First-principles data

Formula, Space group, Case, Theory, Remark, Result
MoSi2, I4/mmm, Ga on Si's site, optB86b-vdW on r2SCAN geometries, not checked against measurements; may not be converged with the cell's size, solution energy of Ga relative to bulk Ga and bulk Si 0.48 eV
conversion of adsorbed C2H2 and adsorbed oxygen into adsorbed CHC and adsorbed OH on Rh(100), -, -, optB88-vdW//rev-vdW-DF2, not checked against measurements, ΔE_rxn (species adsorbed separately) 0.11 eV
"elementary step Si2H6(ads) → SiH3SiH2(ads) + H(ads) on CsCl-structured RuSi(110) terminated by both Ru and Si, at CO precoverage of 6.2 nm⁻²", -, 0.97 nm² of surface per periodic cell, r2SCAN+rVV10//rev-vdW-DF2, the same calculation in rev-vdW-DF2 missed its lab check on clean surfaces' barriers; the saddle has no imaginary mode on a rigid slab, "Ea,rev (from separately adsorbed products) 1.13 eV"
trigonal Pd2Al3, P-3m1, "(01-12) face, D5₁₃, relaxed (1×1) slab of 16.9 Å, cleavage between layers spaced 1.93 Å, both faces terminated by Pd and Al, the Pd lying 0.23 Å under the top atom", r2SCAN meta-GGA, "the indices depend on the axes' setting, which may be turned 180° about c from the usual one", atomic displacement along the outward surface normal from the bulk-truncated position -0.06 angstrom; displacement parallel to the surface from the ideal bulk site 0.04 angstrom; q_Bader -2.06 e; shortest palladium-aluminum distance 2.469 angstrom
gas-phase dissociative ionization e⁻ + Y(NHMe)3 → Y(NHMe)2 + NHMe⁺ (rearranged) + 2 e⁻, -, -, B2GP-PLYP-D3(BJ)//ωB97X-D3(BJ), not checked against measurements, minimum energy thermochemically required for the reaction at 0 K 9.74 eV
O interstitial near the interface of SiO2 and Si0.75Ge0.25(001) strained to Si, -, "2.4 Å inside a-SiO2 from interface 1, Si coordination number 2 (q = 0) and 2 (q = -2)", TASK, one site in one model; one charge is only metastable; the defect moves or rebonds away from this site; its depth differs with its charge; the same calculation in HSE06 missed its lab check, Fermi level position above the Si0.75Ge0.25 VBM where the stable charge state changes between 0 and -1 -0.31 eV
β-Si3N4(0001) with 6.0 NH2 and 6.0 NH per nm², -, "reaction N-H* + Zr(OMe)4 → N-Zr(OMe)3* + MeOH (first ligand exchange), 1.50 nm² cell", transition-state theory on HSE06-D3(BJ)//r2SCAN+rVV10, r2SCAN+rVV10 missed its lab check on barriers; the products lie above the transition state, log10 of the rate constant (s⁻¹) for reaction from the adsorbed state at 100 °C 3.2; log10 of the rate constant (s⁻¹) for reaction from the adsorbed state at 200 °C 5.1; log10 of the rate constant (s⁻¹) for reaction from the adsorbed state at 300 °C 6.3; log10 of the rate constant (s⁻¹) for reaction from the adsorbed state at 400 °C 7.2
amorphous In-Ga-Zn oxide (In:Ga:Zn = 3:1:1), -, "O atom (bonded to 3 In; 3.69 Å from the defect) at an O vacancy holding one H (charge +1; as H on metal; the missing O was bonded to 3 In and 1 Zn; nearest metals In at 2.1 Å, In at 2.2 Å, Zn at 2.2 Å, In at 2.4 Å and Ga at 2.9 Å)", LAK on r2SCAN geometries, such values missed their lab check; a learned potential made the glass, ¹⁷O quadrupolar coupling constant C_Q 2.43 MHz